Calculations on Li7Sr8Mg3Ga8Al14N31 (P1) with r2SCAN meta-GGA yield a bulk modulus K of 128 GPa.

Calculations on CsSc12Si2Te12 (P2/m) with r²SCAN+rVV10 yield a modulus of elasticity in shear of 23 GPa and a Young's modulus of 58 GPa.

Calculations on Al2Si2B2O5N2(PO4)(OH) (P1) (gap: HSE06, wavelength: 589, thickness: 500) with r²SCAN with independent particles and HSE06's gap, at 589 nm yield a n at 589 nm (for ħω < direct Eg) of 1.61 and a birefringence Δn at 589 nm for a photon energy below the direct gap of 0.090.

With r2SCAN meta-GGA, we obtain for RhTiVO6 (P-421m) a ΔEf of -2.31 eV/atom.

With HSE06 hybrid DFT, we obtain for tetragonal Lu2UHfO8 (I-4m2) a calculated Eg (direct) of 3.25 eV, a calculated density of 10.66 g/cm³ and a ΔE vs. competing phases of 38 meV atom⁻¹.

Calculations on trigonal Lu2Sn2S5 (P-3m1) with HSE06+D3 yield a total magnetic moment per atom of 0.00 Bohr magnetons per atom.

With r2SCAN meta-GGA, we obtain for Zr4Mn5Ni3 (Amm2) a calculated density of 7.31 g/cm³, a ΔE vs. competing phases of 42 meV atom⁻¹, a cohesive energy per atom of 4.64 eV/atom and a density of states at the Fermi level of 0.76 per eV per atom.

Calculations on monoclinic Li2B6O9F2(13-1) surface (Cc) with r2SCAN meta-GGA (remark: perhaps lowered by a distortion) yield a surface energy σ of 0.62 J/m².

Calculations on orthorhombic ZrSi7 (Cmcm) with r2SCAN meta-GGA yield a calculated density of 3.07 g/cm³, a ΔE vs. competing phases of 133 meV atom⁻¹, a cohesive energy per atom of 4.91 eV/atom and a density of states at the Fermi level of 0.24 per eV per atom.

With r2SCAN meta-GGA, we obtain for hexagonal Ti2CoAl3(21-30) surface (P6_3/mmc) a WF of 4.05 eV.

With r²SCAN+rVV10, we obtain for Mg2In12Sn10PTe23 (Imm2) a calculated density of 6.48 g/cm³, a ΔE vs. competing phases of 57 meV atom⁻¹, a cohesive energy per atom of 3.10 eV/atom and a density of states at the Fermi level of 0.34 per eV per atom.

Calculations on tetragonal ordered Ta0.5Nb0.5(103) surface (P4/nmm) with r2SCAN meta-GGA yield a WF of 4.24 eV.

With r2SCAN meta-GGA, we obtain for tetragonal La6Zn2O6Te2Se3 (I-4m2) a ΔEf of -2.81 eV/atom.

Calculations on tetragonal La2Zr2O5S2 (I4/mmm) with r2SCAN meta-GGA yield a total magnetic moment per atom of 0.00 Bohr magnetons per atom.

With r²SCAN+rVV10, we obtain for LiBaMgAlSiN4 (P42) a total magnetic moment per atom of 0.00 Bohr magnetons per atom.

With HSE06 hybrid DFT, we obtain for tetragonal AgAlHfSe4 (P4_122) a volume of 23.9 Å³ per atom.

Calculations on V_Ni^0 in orthorhombic NiGa2 (Pmm2) with r2SCAN meta-GGA yield a change in total cell magnetization due to one vacancy of 0.00 Bohr magnetons.

With r2SCAN meta-GGA, we obtain for tetragonal Ru2Rh2Al3Sn2 (I4/mmm) a calculated density of 8.54 g/cm³, a cohesive energy per atom of 5.16 eV/atom and a density of states at the Fermi level of 0.401 per eV per atom.

Calculations on orthorhombic MgCO3 (Cmcm) with r²SCAN+rVV10 yield a total magnetic moment per atom of 0.00 Bohr magnetons per atom.

With r2SCAN meta-GGA, we obtain for the (113) surface of MnNi2Pt3 (Pmmm) a surface energy σ of 1.73 J/m².

Calculations on cubic NaZn3GaSe5 (P2_13) with r²SCAN+rVV10, with faces that a learned potential relaxed and DFT didn't yield a nanoparticle formation energy ΔEf at a size of 5 nm, using slab models relaxed only with a machine-learned interatomic potential of -0.781 eV/atom.

Calculations on rhombohedral ordered Ta0.5Nb0.5C (R-3m) with r²SCAN+rVV10 yield a ΔEf of -0.70 eV/atom.

With r²SCAN+D4, we obtain for monoclinic AlMo3Si2ON8H3(110) surface (Cm) (remark: may be polar) a surface energy σ of 3.26 J/m².

With r²SCAN+rVV10, we obtain for rhombohedral CaSb2Te4 (R-3m) an E_exf of 18.9 meV/Å².

With r2SCAN meta-GGA, we obtain for triclinic K7SrAl8O15N (P-1) a hole self-trapping energy of 0.97 eV and a hole polaron level depth (ε_pol − E_VBM) of 2.07 eV.

Calculations on tetragonal Pd5Au4Sn (P4/m) with r2SCAN meta-GGA yield a ΔEf of -0.25 eV/atom.

Calculations on trigonal WNi6Sn(0001) surface (P-3m1) with r2SCAN meta-GGA yield a H2 adsorption energy ΔE_ads in the molecular state from r2SCAN of -0.13 eV.

With r²SCAN+rVV10, we obtain for tetragonal Sr2MgO2Cl2 (I4/mmm) a volume of 17.7 Å³ per atom.

Calculations on orthorhombic ordered Ga0.75Al0.25N (Pmn2_1) (carriers: holes) with HSE06 with spin-orbit coupling where it matters, averaged at 300 K, over all directions yield a ⟨mh*⟩ (HSE06) of 1.61 m_0.

Calculations on tetragonal ScNiBN (P4/nmm) with r2SCAN meta-GGA yield a calculated electronic band gap of 0.00 eV.

With r2SCAN meta-GGA, we obtain for NaCl-type TbP (remark: 4f levels left out) a calculated electronic band gap of 0.00 eV.

With r2SCAN meta-GGA, we obtain for Zr2TaSi2 (Cmmm) a calculated electronic band gap of 0.00 eV.